First-principles data

When ZnTeO₄ in Pnma, #62 is calculated with GGA-PBE (remark: doubtful), the computed band gap E_g is 1.08 eV.
We ran LDA on PbGa₄Te₇ in P-3m1, #164 and found that its computed band gap E_g is 0.00 eV.